{"formula": "Ga2 Te3", "sg": "R-3m, rhombohedral", "xc": "PBE+D3(BJ)", "mean atomic volume [A^3/atom]": 25.8}
{"formula": "orthorhombic ZnSiN2", "sg": "Pna21", "case": "+1.5% uniaxial strain along [100]", "xc": "mBJ", "CBM effective mass [m0]": 0.35}
{"formula": "Ge1 Na2 O3", "sg": "Cmc21, orthorhombic", "xc": "WC", "CBM effective mass [m0]": 0.42}
{"formula": "anatase HfO2", "sg": "I41/amd, tetragonal", "case": "biaxially strained by +1% in the (001) plane, cell otherwise fixed", "xc": "PBEsol", "remark": "doubtful", "hole conductivity effective mass (directional harmonic mean) [m0]": 1.057}
{"formula": "Nb1 O6 Pb2 Zr1", "sg": "R3m, rhombohedral", "xc": "PBEsol", "mean atomic volume [A^3/atom]": 13.8}
{"formula": "Cd1 F6 Sn1", "sg": "R-3, rhombohedral", "case": "biaxially strained by +4.5% in the (0001) plane, cell otherwise fixed", "xc": "PBE", "remark": "without LO-TO splitting", "maximum zone-center phonon frequency (no LO-TO splitting) [cm^-1]": 573}
{"formula": "Bi1 Ge1 Sb1 Te4", "case": "two-dimensional crystal, biaxial strain ε_∥ = +1.2%", "xc": "RPBE", "remark": "doubtful", "E_vac − E_CBM [eV]": 5.08}
{"formula": "ordered AlAs0.5Sb0.5", "sg": "P3m1, trigonal", "xc": "r²SCAN+D3(BJ)", "CBM effective mass [m0]": 0.17}